Calculated properties

With rev-vdW-DF2, we obtain for HCl on unpassivated, bare Ru(0001) (undissociated, 0.99 molecules/nm²) (remark: at best metastable, as a reacted form is lower in r2SCAN+rVV10) a length of the shortest adsorbate-to-surface Cl-Ru bond of 2.58 angstrom.